DFT results

Crystal & Space group & Case & Method & a$_{iso}$(¹¹B) [MHz] & ¹¹B anisotropic hyperfine constant b (A∥ = a + 2b) [MHz] & e²qQ/h for ¹¹B [MHz] & Atomic spin population (Voronoi partitioning) [electrons] \\
\hline
BN & F-43m & interstitial H, charge 0, spin 1/2, about C3v symmetry, nucleus: B with 4 N at 1.54 to 1.57 Å, 2.23 Å from the atom with the most spin, mean of 3 alike & PBEsol on HSE06 geometries & 13.9 & -1.00 & -0.22 & 0.023 \\